DFT results

1. MoS4Te2W2 (Cm), ultrathin sheet, layer number N = 1: HSE12s (remark: doubtful) ionization energy 5.12 eV
2. AlGa2P2Sb (Cm), (010) face, 6.0 Å thick film: DFT-HSE06 ionization energy 5.64 eV
3. AsIn2N (Pmc2_1), (110) face, 13.5 Å thick film: BEEF-vdW ionization energy 5.16 eV
4. ordered Sb2Se1.5Te1.5, ultrathin sheet: r2SCAN+D4 (remark: doubtful) ionization energy 5.33 eV
5. ordered GaP0.2As0.8 (I-4m2), (100) face, 6.0 Å thick film: WC ionization energy 5.07 eV
6. Br2Cl4K2Ru (I4/mmm), (101) face, 11.4 Å thick film: DFT-HSE06 ionization energy 6.77 eV
7. MoS2Te2W (Pm), ultrathin sheet, 3 ML: DFT-HSE06 (remark: doubtful) ionization energy 5.31 eV
8. Hf3SSe2Te3 (R3), ultrathin sheet, layer number N = 1: HSE06+D3(BJ) ionization energy 5.04 eV
9. CdI2, Br substituting for I in a sheet, 1 in 24: HISS ionization energy 7.37 eV
10. Al2As3B (Imm2), (010) face, 11.4 Å thick film: DFT-r2SCAN ionization energy 4.83 eV
11. AsCdGaS (R3m), (11-20) face, 16.2 Å thick film: PBEsol+D3(BJ) ionization energy 5.32 eV
12. AsFeSe (P2_1/c), (110) face, 11.8 Å thick film: DFT-PBEsol (remark: doubtful) ionization energy 4.85 eV
13. AlAs5B2Ga2 (R3m), (11-20) face, 3.7 Å thick film: HSEsol ionization energy 5.93 eV
14. NaPSe3 (C2/m), (010) face, 11.5 Å thick film: GAM ionization energy 4.37 eV
15. CdHg4SSe4 (Imm2), (010) surface, 8.6 Å film: optB88-vdW ionization energy 5.66 eV
16. SSb2Te2 (Pm), ultrathin sheet, layer number N = 1: rVV10 (remark: doubtful) ionization energy 5.52 eV
17. Cd2Cl6Mg, neutral chlorine-site vacancy (V(Cl)) (next to 1 Cd and 2 Mg) in a sheet, cell size N_atoms = 27: DFT-r2SCAN (remark: doubtful) ionization energy 5.34 eV
18. HfSSe (C2/m), sheet, 2 layers: HISS ionization energy 6.77 eV
19. GeSc4Te4 (C2/m), (110) face, 11.3 Å thick film: DFT-PBEsol ionization energy 4.39 eV
20. Cu3F2O2 (P2_1/c), (010) face, 6.0 Å thick film: DFT-HSE06 ionization energy 6.97 eV
21. K2TlCl3 (Immm), (001) surface, 20.0 Å film: DFT-HSE06 ionization energy 5.64 eV
22. Ga3N2P (Imm2), (100) face, 6.8 Å thick film: DFT (LDA) ionization energy 5.62 eV
23. Ga4In2S3Te3, ultrathin sheet: DFT-HSE06 (remark: doubtful) ionization energy 6.07 eV
24. NiC4N2H8O4 (C2/m), ultrathin sheet, 2 ML: DFT-PBEsol ionization energy 4.66 eV